DFT results

diamond-cubic Ge, Au_Ge defect, at the measured lattice, charge -2, spin 1/2, about Cs symmetry, nucleus: Ge with 4 Ge at 2.45 to 2.46 Å, 2.45 Å from the atom with the most spin, mean of 2 alike by DD-PBE0 on HSE06 geometries (remark: sensitive to the k-mesh; the isotropic part lacks core polarization) => isotropic component of the germanium-73 hyperfine tensor -8.54 MHz, ⁷³Ge anisotropic hf coupling A_aniso (A∥ = A_iso + 2A_aniso) -1.32 MHz
zinc blende SiGe, (Sn_Ge + V_Si) complex, an ordered alloy, charge +1, spin 1/2, about Cs symmetry, nucleus: Ge with 3 Si at 2.40 to 2.44 Å, 3.86 Å from the atom with the most spin, mean of 2 alike by HSE06 (remark: sensitive to the k-mesh; rough, as it's sensitive to the k-mesh; the isotropic part lacks core polarization) => isotropic component of the germanium-73 hyperfine tensor -22.6 MHz, ⁷³Ge anisotropic hf coupling A_aniso (A∥ = A_iso + 2A_aniso) -4.03 MHz
rutile GeO2 (P42/mnm), Mn_Ge defect, charge -1, spin 2, about D2h symmetry, nucleus: Ge with 6 O at 1.81 to 1.92 Å, 3.45 Å from the atom with the most spin, mean of 4 alike by PBEsol on HSE06 geometries (remark: the isotropic part lacks core polarization) => isotropic component of the germanium-73 hyperfine tensor -9.59 MHz, ⁷³Ge anisotropic hf coupling A_aniso (A∥ = A_iso + 2A_aniso) -0.08 MHz